amorphous SiC:H with a hydrogen content of 42 at.% (simulation cell Si40C44H60), reaction Si-Si + CH3OH → Si-OCH3 + H-Si of one molecule with one Si-Si bond, minimum over the sampled bonds of this type / rev-vdW-DF2 on r2SCAN+rVV10 geometries (remark: barely checked against measurements; the glass is a bond-switching model; probably about 0.2 eV too low, to judge by coupled cluster on molecules) / energy of the activated complex relative to the free gas and the bare glass: 1.22 eV
a-SnO2, reaction Sn-O + H2O → Sn-OH + H-O of one molecule with one Sn-O bond, one representative bond, d(Sn–O) = 2.05 Å, forming ∠Sn–O–Sn = 102° and 130°, attacked Sn bound to 6 O, leaving O to 3 Sn / r2SCAN+rVV10 (remark: barely checked against measurements; a learned potential made the glass; other bonds change too; probably about 0.2 eV too low, to judge by coupled cluster on molecules; the search is unsure in glasses with a metal; the attacked bond doesn't fully break; includes a lasting rearrangement of the glass) / energy of the activated complex relative to the free gas and the bare glass: 1.40 eV
a-La2Si2O7, reaction La-O + CH3OH → La-OCH3 + H-O of one molecule with one La-O bond, mean value for 2 representative bonds / r2SCAN on r2SCAN+rVV10 geometries (remark: barely checked against measurements; a learned potential made the glass; probably about 0.2 eV too low, to judge by coupled cluster on molecules; the search is unsure in glasses with a metal; the molecule may have easier ways to react) / energy of the activated complex relative to the free gas and the bare glass: 2.23 eV
amorphous hydrogenated silicon with 10 at.% hydrogen content (simulated as H12Si108), reaction Si-H + HCl → Si-Cl + H2 of one molecule with one Si-H bond, one 1.5 Å Si–H bond chosen for a low-energy product, attacked Si bonded to 1 H and 3 Si, leaving H bonded to 1 Si / r2SCAN+rVV10 (remark: barely checked against measurements; a learned potential made the glass; some cells of the glass have a lower form; probably about 0.2 eV too low, to judge by coupled cluster on molecules) / energy of the activated complex relative to the free gas and the bare glass: 1.03 eV